{"formula": "ordered Ge0.5Si4.5C2", "sg": "Cm", "xc": "PBEsol", "remark": "doubtful: it relaxed to a cell whose proportions differ from the given one's by over 8%", "DOS within ~0.4 eV of E_F [states/eV per atom]": 0.146}
{"formula": "ordered Sn0.125Si0.875C", "sg": "Pm", "case": "neutral silicon-on-carbon antisite (site 3 of 8), supercell size: 32 atoms", "xc": "PBE", "average displacement of first-nearest-neighbor atoms away from the defect site [Å]": 0.214, "maximum host-atom displacement Δr_max [Å]": 0.277}
{"formula": "Sn2ReWS8", "case": "2D sheet", "xc": "PBEsol", "DOS within ~0.4 eV of E_F [states/eV per atom]": 0.277}
{"formula": "ordered Mg0.75Zn0.25O(010)", "sg": "C2/m", "case": "6.0 Å thick layer", "xc": "RPBE", "calculated E_g^dir [eV]": 1.561}
{"formula": "half-Heusler ScPdSb(110)", "sg": "F-43m", "case": "8.9 Å thick layer", "xc": "PBEsol", "⟨d_NN⟩ [Å]": 2.644, "film thickness (nucleus to nucleus) [Å]": 6.943, "shortest nearest-neighbor distance [Å]": 2.553}
{"formula": "ordered Mg0.6Zn0.4O", "sg": "C2/m", "xc": "SevenNet-l3i5 (machine-learned potential)", "lowest zone-center optical phonon frequency (negative if imaginary) [cm^-1]": 129.5}
{"formula": "Nb2Mo2SSe7", "sg": "P3m1", "case": "P substituting for Se (site 5 of 7), 1 in 21", "xc": "PBE+D3(BJ)", "unit cell dimension a [Å]": 3.337, "c-axis length [Å]": 24.79, "average nearest-neighbor distance at the 3-coordinate dopant site [Å]": 2.414, "ΔV_atom/V_atom [%]": -0.992}
{"formula": "Cd2SeTe", "sg": "R3m", "case": "neutral Se-on-Te antisite, 28-atom cell", "xc": "PBEsol", "average displacement of first-nearest-neighbor atoms away from the defect site [Å]": -0.136, "maximum host-atom displacement Δr_max [Å]": 0.138}